First-principles data

Calculations on CsNb4S4Ta10W12 (#123) with r2SCAN yield a formation energy of -0.38 eV/atom. Calculations on Ca2Os3Rh (P63/mmc) with r2SCAN yield a formation energy of -0.09 eV/atom. With r²SCAN+rVV10, we obtain for KIn(CO3)(OH)2 (#63) a formation energy of -1.63 eV/atom. With r2SCAN, we obtain for Ba2La8Al2Bi2O3 (I4/mmm) a formation energy of -1.54 eV/atom. With r2SCAN, we obtain for Ge3Mn2O18Sr6Ti (#164) a formation energy of -2.67 eV/atom. Calculations on AlOs2V (#225) with r2SCAN yield a formation energy of -0.57 eV/atom. Calculations on Au2KSn2 (#139) with r²SCAN+rVV10 yield a formation energy of -0.26 eV/atom. Calculations on C3SiTa4 (#194) with r2SCAN yield a formation energy of -0.62 eV/atom. Calculations on BiFI2O2Pb2 (#129) with r²SCAN+rVV10 yield a formation energy of -1.35 eV/atom. Calculations on cubic perovskite AgF3Mg with r2SCAN yield a formation energy of -2.76 eV/atom. With HSE06, we obtain for BCrO3 (#167) a formation energy of -2.45 eV/atom. Calculations on Br4S7W3 (#11) with HSE06+D3 yield a formation energy of -0.54 eV/atom. Calculations on CuGaS4Sn (#82) with HSE06 yield a formation energy of -0.58 eV/atom. With r2SCAN, we obtain for Bi6Ca3Pb3Te16 (#166) a formation energy of -0.60 eV/atom. Calculations on Ni11OsP4 (#1) with r2SCAN yield a formation energy of -0.37 eV/atom. With r²SCAN+rVV10, we obtain for MoS8Ta3 (#194) a formation energy of -1.15 eV/atom. Calculations on CHfInNOSc3Sr (#63) with r2SCAN yield a formation energy of -1.55 eV/atom. Calculations on Ge2Ir (#142) with r2SCAN yield a formation energy of -0.22 eV/atom. Calculations on AsBrMg12Te10 (#111) with r²SCAN+rVV10 yield a formation energy of -1.01 eV/atom. With r2SCAN, we obtain for Cu4Ir5Pt6 (#164) a formation energy of -0.09 eV/atom. Calculations on Mn3O25P6Si2 (#148) with r²SCAN+U yield a formation energy of -2.40 eV/atom. Calculations on LaN6Sr2W2 (#139) with r2SCAN yield a formation energy of -1.21 eV/atom. Calculations on CaO4Sr (#12) with r2SCAN yield a formation energy of -2.09 eV/atom. With r2SCAN, we obtain for As2ClO10Pr5 (#12) a formation energy of -3.02 eV/atom.